Computed values

Crystal  Space group  Case  Method  Remark  γ_surf [J m⁻²]  lab value
beta1-PdZn  -  (101) face, 4.4 Å film  DFT (PBE)  -  1.13  -
ZrLi  P4/nmm, No. 129  (100) face, 7.5 Å film  PET-OMAD-S (machine-learned potential)  -  1.19  -
WMo2Si6  C222, No. 21  (001) face, 13.2 Å film  optB86b-vdW  doubtful: it includes the strain energy of another functional's geometry  2.27  -
B33 ZrNi  Cmcm  (010) surface, 20.0 Å film  EAM (force field)  -  2.03  -
hcp Cu  P63/mmc, No. 194  (0001) face, 6.2 Å film  EAM (force field)  -  1.51  Cu (Fm-3m): mean surface energy = 1.725 J/m² (crystal-vapor)
ordered NiGe0.5Si0.5  Pmn21, No. 31  (100) face, 5.0 Å film  DFT-LDA  doubtful: it includes the strain energy of another functional's geometry  2.01  -
Al2PAs  R3m  (11-20) surface, 4.0 Å film  PET-OMat-S (machine-learned potential)  -  0.62  -
AgO  I41/a, No. 88  (001) face, 4.6 Å film  DFT (PBEsol)  -  1.00  -
β-Sn  I41/amd  (110) surface, 6.3 Å film  DFT (PBEsol)  doubtful: it includes the strain energy of another functional's geometry  0.67  Sn (I41/amd): mean surface energy = 0.68 J/m² (polycrystal)
Te  Pm-3m, No. 221  (001) face, 9.6 Å film  PET-OMat-S (machine-learned potential)  -  0.01  -
Sc2InAl3N6  P31m, No. 157  (10-10) face, 4.9 Å film  DFT (PBEsol)  -  1.72  -
AlBN2  P3m1  (11-20) surface, 10.0 Å film  r2SCAN meta-GGA  -  1.06  -